Computed values

We ran transition-state theory on optB88-vdW//r2SCAN+rVV10 on the reaction MoO2Cl2 → MoO2Cl* + Cl* at a full inhibitor layer of butylamine (bound by BuNH2 → C4H10N* + ½ H2; 5.9 per nm²), less one molecule per cell, on bare Mo(110) surface (in-plane cell area 1.54 nm², pressure of the gas 10 Pa) (remark: not checked against measurements; from a constrained structure, not a true saddle; the adsorbed precursor is ionized, so this holds only at about one per cell; the inhibitors move aside, over an unknown barrier; the rate leaves out the wait in a deeper state, so may be far too fast; the top may be a constrained point on the way into the layer; with estimated vibrations) and found that its log10 of the forward rate constant from the adsorbed state (s⁻¹) at 400 °C is 1.8.